First-principles data

## (110)-oriented Mg₃VRh₄ surface in P4/mmm, t_film = 4.3 Å
DFT-HSE06 results
work function: 3.84 eV

## rubidium superoxide, (100) slab, thickness of about 10 Å, with substitution of the outermost Rb by Ba
PBEsol+D3(BJ) results
remark: doubtful
work function: 3.58 eV

## (110)-oriented Ni₄Si surface in I4/m, t_film = 15.3 Å
DFT (LDA) results
work function: 4.83 eV

## PtPd2Te6, (11-20) film, about 10 Å thick ({10-10} on the underlying hexagonal axes), with Se for the outermost Te
DFT-PBEsol results
work function: 5.30 eV

## Nb3Al2 in P4/mbm, (100) surface, 17.4 Å film
DFT (LDA) results
work function: 4.41 eV

## (010)-oriented Ag₇Cu₃ surface in Amm2, t_film = 7.9 Å
DFT-PBEsol results
work function: 4.41 eV

## (10-10)-oriented Au₃Cu₂Zn₃ surface in P-62m, t_film = 6.0 Å
DFT-HSE06 results
work function: 4.36 eV

## (110)-oriented Fe₄Pt₅ surface in I4/mmm, t_film = 22.7 Å
r2SCAN+rVV10 results
work function: 4.86 eV

## Ni3Sn2Sb in Cmcm, (100) surface, 17.7 Å film
DFT (LDA) results
work function: 4.74 eV

## (10-11)-oriented VMo₆ surface in R-3m, t_film = 11.2 Å
DFT-PBEsol results
work function: 4.01 eV

## (100)-oriented Zr₃Se₂ surface in I4/mmm, t_film = 5.5 Å
DFT-r2SCAN results
work function: 3.61 eV

## (100)-oriented Ta₈Pd surface in I4/mmm, t_film = 9.6 Å
DFT-PBEsol results
work function: 4.03 eV

## BaAu2 in I41/amd, (110) surface, 6.3 Å film
DFT-r2SCAN results
work function: 2.85 eV

## La₂Pt₆Zn, (0001) slab, approximately 12 Å thick, indexed in the unit cell of the ordered structure
mBEEF results
remark: doubtful
work function: 5.03 eV

## Mg2La8In in C2/m, (001) surface, 7.6 Å film
SOGGA results
work function: 2.96 eV

## (10-10)-oriented SrMgGa₄ surface in P6/mmm, t_film = 11.8 Å
DFT-r2SCAN results
remark: doubtful
work function: 4.22 eV

## (110)-oriented IrNi₃ surface in P4/mmm, t_film = 7.3 Å
DFT-r2SCAN results
work function: 5.05 eV

## Ti3NbFe2 in P4/mmm, (110) surface, 10.4 Å film
MGGAC results
work function: 4.40 eV

## (110)-oriented AgCu₆ surface in Immm, t_film = 10.5 Å
DFT-HSE06 results
work function: 4.52 eV

## CrMnSe₄ in P2/m, ultrathin sheet, 2-layer stack
DFT (LDA) results
work function: 5.71 eV

## (100)-oriented CaNi₂Ga₂ surface in I4/mmm, t_film = 4.1 Å
DFT-r2SCAN results
work function: 2.96 eV

## TaSi2C3 in Cmc21, (110) surface, 4.9 Å film
DFT-r2SCAN results
work function: 3.39 eV

## TaNbWSi6 in Fmm2, (010) surface, 8.0 Å film
DFT-r2SCAN results
work function: 4.32 eV

## LaZrPd₂, (110) slab, thickness ≈ 7 Å, indices referred to the ordered cell, Sc substituted for the outermost La
BLYP results
work function: 2.81 eV